Calculated properties

Within HISS, a (112̄0) slab of In₃Ga₂As₄Sb (space group R3m) (film 6.4 angstroms in thickness) is found to have a theoretical band gap of 1.09 eV.